Simulation summary

W-Ir-Al compound WIr2Al8 (Immm), (001) slab, 11.0 Å thick film
functional: HSE
work function Φ: 4.9 eV

Mg-Ag-Ga compound MgAg3Ga3 (R-3m), (11-20) slab, 8.3 Å thick film
functional: HSEsol
work function Φ: 4.2 eV

Pt-Cu-Al compound Pt4Cu3Al3 (P3m1), (11-20) slab, 6.2 Å thick film
functional: WC
work function Φ: 4.7 eV

Ca-Y-Zn compound Ca2YZn3, (110) thin film, t ≈ 8 Å, outermost Ca atoms replaced with Mg
functional: HSE
work function Φ: 3.6 eV

silver manganese selenide (AgMnSe2) (R3m), (11-20) slab, 7.3 Å thick film
functional: optPBE-vdW
remark: not the ground state
work function Φ: 5.0 eV

titanium palladium phosphide (TiPdP) (Pnma), (001) slab, 14.6 Å thick film
functional: HSE12s
work function Φ: 3.8 eV

Zr3Ta2C5 (C2/m), (100) surface, 4.7 Å film
functional: AM05
remark: doubtful
work function Φ: 4.2 eV

zirconium iridium arsenide (ZrIrAs) (P-62m), (10-10) slab, 22.7 Å thick film
functional: SCAN+rVV10
work function Φ: 3.7 eV